formula, space group, case, theory, result
Zn2Al2Se5, P-3m1, -, SevenNet-l3i5+D3(BJ) (machine-learned potential), Hill shear modulus 17.44 GPa; Young's modulus E in the Hill approximation 45.33 GPa; elastic stiffness constant C11 87.37 GPa; elastic stiffness constant C12 40.15 GPa; elastic stiffness constant C13 17.42 GPa; elastic stiffness constant C33 44.14 GPa
magnesium lutetium nitride MgLu3N, "Pm-3m, cubic", -, MACE-MPA-0 (machine-learned potential), Hill shear modulus 45.19 GPa; Young's modulus E in the Hill approximation 116.4 GPa; elastic stiffness constant C11 132.5 GPa; elastic stiffness constant C12 70.98 GPa; elastic stiffness constant C44 58.46 GPa; Poisson's ratio (Hill) 0.288
strontium magnesium oxide SrMg7O8, "P3m1, trigonal", -, BEEF-vdW, Hill shear modulus 40.57 GPa; Young's modulus E in the Hill approximation 107.2 GPa; elastic stiffness constant C11 156.0 GPa; elastic stiffness constant C12 82.15 GPa; elastic stiffness constant C13 72.26 GPa
potassium nickel bromide K2NiBr5, "I4mm, tetragonal", -, SevenNet-l3i5 (machine-learned potential), Hill shear modulus 3.55 GPa; Young's modulus E in the Hill approximation 9.69 GPa; elastic stiffness constant C11 19.17 GPa; elastic stiffness constant C12 9.37 GPa; elastic stiffness constant C13 8.68 GPa; elastic stiffness constant C33 16.14 GPa
intermetallic Sc2RuIr, "P4/mmm, tetragonal", -, DFT-PBEsol, Hill shear modulus 77.24 GPa; Young's modulus E in the Hill approximation 201.2 GPa; elastic stiffness constant C11 286.7 GPa; elastic stiffness constant C12 111.8 GPa; elastic stiffness constant C13 110.9 GPa; elastic stiffness constant C33 288.5 GPa
sodium cadmium antimonide NaCdSb, "P63/mmc, hexagonal", -, DFT-PBEsol, Hill shear modulus 13.36 GPa; Young's modulus E in the Hill approximation 34.05 GPa; elastic stiffness constant C11 84.64 GPa; elastic stiffness constant C12 39.85 GPa; elastic stiffness constant C13 15.90 GPa; elastic stiffness constant C33 13.99 GPa
yttrium lutetium nickel antimonide YLuNi2Sb2, "P-4m2, tetragonal", superlattice period 1 + 1, DFT-PBEsol, Hill shear modulus 65.16 GPa; Young's modulus E in the Hill approximation 161.8 GPa; Poisson's ratio (Hill) 0.242; longitudinal sound speed in the polycrystalline material 4.716 km/s; transverse elastic wave velocity in the polycrystal 2.752 km/s; elastic Debye temperature θ_D 334.3 K
Ag2CuPSe4, "I-4, tetragonal", -, MACE-MPA-0 (machine-learned potential), Hill shear modulus 12.57 GPa; Young's modulus E in the Hill approximation 34.66 GPa; elastic stiffness constant C11 63.77 GPa; elastic stiffness constant C12 44.62 GPa; elastic stiffness constant C13 40.52 GPa; elastic stiffness constant C33 53.04 GPa